PbHfO3 (R3c) was studied in PBEsol, where its E_form equals -2.58 eV atom⁻¹. Within HSEsol+SOC, monoclinic Au2InSb (Pm) (under uniaxial strain of +0.75% in the [010] direction) (remark: doubtful: it relaxed to a cell whose proportions differ from the given one's by over 8%) is found to have a cell volume per atom of 21.0 Å3/atom. Within rev-vdW-DF2, hexagonal AuKTe (P63/mmc) is found to have an E_form of -0.66 eV atom⁻¹. Within LAK, trigonal In6P4AsSb (P3m1) (remark: doubtful: so small a gap may close between the k-points) is found to have a calculated Eg of 0.02 eV. Within PET-OMAD-S (machine-learned potential), tetragonal Rh2WMg (P4/mmm) ((100)-plane biaxial strain: +1.5%) is found to have a cell volume per atom of 14.9 Å3/atom. InGaAl2Sb4 (Pmm2) was studied in PET-MAD-S 1.6 (machine-learned potential), where its bulk modulus equals 48 GPa. Within r2SCAN+D3(BJ)-ATM, cubic RuLuRbH6 (F-43m) is found to have a cell volume per atom of 11.0 Å3/atom. TiMo2AlN4 (P3m1) was studied in PBEsol (remark: without LO-TO splitting), where its highest-frequency Γ mode without LO–TO splitting equals 804 1/cm. Within PBEsol, tetragonal Cu3CaB (P4mm) is found to have an elastic stiffness constant C33 of 211.4 GPa, an elastic stiffness constant C44 of 20.91 GPa, a Hill-averaged Poisson ratio of 0.352, an aggregate compressional wave velocity VP of 5.199 km s⁻¹, a shear sound speed (polycrystalline) of 2.486 km s⁻¹ and a Debye temperature ΘD from the average sound velocity of 348.9 K. rhombohedral Al5W (R32) was studied in r2SCAN, where its average DOS within approximately ±0.2 eV of the Fermi level equals 0.250 states/eV per atom. Within r2SCAN, rhombohedral ordered Sn0.375Si0.625 (R3m) (pressurized to 4 GPa) is found to have a cell volume per atom of 24.1 Å3/atom. Within optB88-vdW, Hf2SSeTe2 (P3m1) is found to have an E_form of -1.31 eV atom⁻¹. tetragonal Y8Si5C (I-4) was studied in r2SCAN, where its min. optical phonon freq. at Γ (imag. as negative) equals 25.74 1/cm. orthorhombic IrCo3Ba2As4 (C222) was studied in PBEsol (remark: doubtful: it relaxed to a cell whose proportions differ from the given one's by over 8%), where its E_form equals -0.66 eV atom⁻¹. trigonal InAg2ScO4 (P-3m1) was studied in r2SCAN (remark: doubtful), where its phonon thermal conductivity perpendicular to the c-axis at room temperature equals 17.05 W/mK. tetragonal TlAgTe (P4/nmm) was studied in B1WC, where its calculated minimum direct energy gap equals 1.658 eV. Within r2SCAN, tetragonal In6As5Sb (P-4m2) (remark: doubtful) is found to have a c-axis lattice thermal conductivity at room temperature of 11.73 W/mK. orthorhombic Au4Tl4Se2TeS (Imm2) was studied in HSE06, where its calculated Eg equals 0.96 eV. Hf2Ge (I4/mcm) was studied in r2SCAN, where its E_form equals -0.72 eV atom⁻¹. Within HSE06, Cu2ZnSnS2Se2 (C2) is found to have a cell volume per atom of 21.8 Å3/atom. Within r2SCAN+SOC, orthorhombic BiFr4AsSb4 (Fmm2) (remark: doubtful: it includes the strain energy of another functional's geometry) is found to have an E_form of -0.46 eV atom⁻¹. orthorhombic HgZn3S3Te (Pmm2) was studied in r2SCAN, where its D_calc equals 5.581 g/cm3, its mean nearest-neighbour (NN) spacing equals 2.418 Å, its lattice parameter a equals 4.000 Å, its lattice constant b equals 4.043 Å, its lattice parameter c equals 11.41 Å and its ⟨d⟩ from the Zn site to its 4 NNs equals 2.407 Å. orthorhombic AlPt2Ge (Pmc21) was studied in r2SCAN (remark: doubtful: the cell and its end members may not have kept one structure), where its alloy formation enthalpy from the Pnma parent compounds PtGe and PtAl equals -34.80 meV atom⁻¹. Within optB88-vdW, monoclinic Cu2Ni (C2/m) is found to have a cell volume per atom of 11.5 Å3/atom.